Calculated properties

r2SCAN+rVV10 gives a surface Ga atom (bonded to 5 O; 4.4 Å below the adsorbate-free surface's top heavy atom) beside reacted H2S (split into SH (on Zn) and H (on O)) on amorphous InGaZnO$_{4}$ with 6.9 OH groups/nm² (coverage 0.86 per nm²) (remark: one small patch, and a learned potential made the glass; the surface is metastable, as it has a lower form; other products may be lower) a shortest Ga–O bond length of 1.87 Å and a maximum Ga–O bond length of 2.00 Å.